According to HSE06 hybrid DFT, orthorhombic LiIn<sub>2</sub>VCl<sub>5</sub> (Cmc2<sub>1</sub>) has a calculated VBM–CBM gap of 2.19 eV.
At the r2SCAN meta-GGA level, rhombohedral Nb<sub>2</sub>V<sub>3</sub>Si (R-3m) shows a calculated VBM–CBM gap of 0.00 eV.